Simulation summary

1. interstitial H near the interface of GeO2 on Ge(110), 5.6 Å into the amorphous GeO2 from interface 2, bonded to 1 O at charge +1, bonded to 1 O at charge -1: HSE (remark: one site in one model; its rebonding leaves an atom further out short of a bond; the H stays a proton, with its electrons on the stack's own atoms; this method missed its lab check) transition level above valence band of Ge (+1/-1) 0.59 eV, transition level below conduction band of Ge (+1/-1) 0.07 eV, transition level above valence band of amorphous GeO2 (+1/-1) 3.90 eV, transition level below conduction band of amorphous GeO2 (+1/-1) 1.28 eV